{"formula": "amorphous InGaZnO4 of low density (4.75 g/cm³)", "case": "In atom (bonded to 5 O; 3.63 Å from the defect) at interstitial H (charge -1; as a hydroxyl; nearest metals Zn at 2.5 Å, Zn at 2.5 Å, Zn at 3.2 Å, Ga at 3.6 Å and In at 3.6 Å)", "xc": "r²SCAN", "remark": "such values missed their lab check, which had only other elements; a learned potential made the glass; metals trap two of the electrons, and in HSE06 such forms are almost never as stable as charge +1", "C_Q(¹¹⁵In) [MHz]": 366, "EFG asymmetry parameter η": 0.13}
{"formula": "pristine (-111) facet of m-HfO2", "case": "C atom (bonded to 3 H and C; one of 2 alike) of intact adsorbed ZnEt2, 0.76 nm⁻² coverage", "xc": "PBEsol ΔSCF on r2SCAN+rVV10 geometries", "remark": "its lab check passed, but had no case like this", "C 1s XPS binding energy referred to the vacuum level of the surface before adsorption and calibrated to a single measured peak [eV]": 289.77}
{"formula": "noncrystalline SiO2 surface with 4.1 OH per 100 Å²", "case": "etch step (*O)SiF3 + MeOH(g) → *OH + SiF3(OCH3)(g) (MeOH breaking the last Si-O back bond; once the site has reacted with 2 HF), Si center with bond distances of 1.56, 1.57 and 1.57 Å to F and 1.60 Å to O before reaction, 1.60 Å bond cleaved, 1.45 nm² simulation cell", "xc": "r2SCAN+rVV10", "remark": "this method missed its lab check on barriers; one patch of a glass that a learned potential made; one site of one small amorphous model; the surface is metastable, as it has a lower form", "energy barrier from the adsorbed reactants to the transition state [eV]": 1.21, "ΔE‡ measured from the separated reactants [eV]": 0.44, "reverse activation barrier with respect to the adsorbed final state [eV]": 0.78}
{"formula": "Cl replacing O in the TiN(001)/m-HfO2(010)/TiN(001) MIM stack", "case": "interface #1, 10.3 Å from the electrode's outermost atomic layer, in the monoclinic phase of HfO2, CN = 3 (Hf), 9.4×10¹³/cm²", "xc": "r²SCAN", "remark": "one site in one model", "charge state q(EF = EF,electrode) [e]": 1, "number of electrons the electrode gains from the defect, from Bader analysis": 0.44, "charge state of the Cl atom by Bader charge partitioning [e]": -0.69, "shortest interatomic distance from the Cl atom to a bonded neighbor, Hf [angstrom]": 2.39}